compound  system  theory  remark  result
hexagonal La₂O₃  Y_La–Oᵢ pair, charge 0, at a 6-fold site of O, C1 symmetry  DFT-r2SCAN  -  O–O bond length at the defect 1.459 Å; net spin magnetic moment 0 μB
C-type Y₂O₃  Oᵢ, charge +1, C1 symmetry  DFT-r2SCAN  -  O–O bond length at the defect 1.354 Å; net spin magnetic moment 1 μB
hydroxylated wurtzite ZnO(0001) with a bridging OH density of 5.6 × 10¹⁴ cm⁻²  O atom (bonded to O and 2 Zn of the surface) of adsorbed atomic O, coverage 0.92 per nm²  r2SCAN+rVV10  the slab has an unscreened polarization field; a bond of the surface opens  O–O_surf bond length 1.48 Å; distance from O to the nearest surface Zn atom 2.04 Å; longest O–Zn(surf) bond length 2.14 Å; height h above the top non-H atom of the adsorbate-free slab 0.2 Å
(101) surface of α-cristobalite SiO₂ with a single-silanol density of 4.9 nm⁻²  O atom (in C4H10AlO3; bonded to O and C; accepting an H bond from O) of the adsorbed product of the step O-AlEt2* + O3 → O-AlEt(CH2CH2-OOOH)* (earlier: AlEt3 monomer binds at O-H and loses Et as C2H6), coverage 0.61 per nm²  r2SCAN+rVV10  the product may have lower forms  d(O–O) 1.44 Å; interatomic distance between bonded O and C atoms 1.45 Å; acceptor···H separation in the H bond accepted from O–H 1.93 Å; height h above the top non-H atom of the adsorbate-free slab 2.0 Å